| Formula | Symmetry | Functional | Length of lattice vector a [angstrom] | b-axis lattice constant [angstrom] | Lattice constant c [angstrom] | Density [g/cc] | Average nearest-neighbor distance [angstrom] | Average bond length from Ti to its 8 closest atoms [angstrom] |
|---|---|---|---|---|---|---|---|---|
| TiZrSeO₅ | Pm, monoclinic | r2SCAN+D3(BJ) | 4.045 | 3.148 | 7.980 | 4.893 | 1.875 | 2.091 |